interstitial La atom in amorphous hydrogenated silicon nitride, a-SiN:H, containing 20 at.% H, net charge +3, Fermi energy at midgap, cell average over ground-state sites by PBEsol on r²SCAN geometries (remark: not checked against measurements; the glass is a bond-switching model; the guest binds to a flaw of the glass in some cells) -> solution energy with respect to elemental bulk La -0.47 eV, solution energy relative to a free La atom -5.21 eV
Mo(CO)2(NO)* → Mo(CO)2* + NO* on Mo(321) by r²SCAN+rVV10//rev-vdW-DF2 (remark: this method puts whole depositions too far uphill) -> energy change of the surface reaction, each species adsorbed on its own 0.06 eV
otherwise H-covered Si(001)-2×1 with rebonded SB steps, reaction PH2C(CH3)3(g) → PHC(CH3)3* + H* (dissociative adsorption) at two neighbouring rebonded atoms at a step's foot (bare Si and bare Si), 4.73 nm² cell by HSE06-D3(BJ)//r²SCAN+rVV10 (remark: not checked against measurements) -> adsorption energy prior to reaction, negative for binding -1.86 eV, E(product) − E(separated reactants) -2.96 eV
the gas-phase dissociation Te(OMe) → Te + OCH3 by r²SCAN-D4//ωB97X-D3(BJ) (remark: not checked against measurements) -> BDE at 0 K 2.02 eV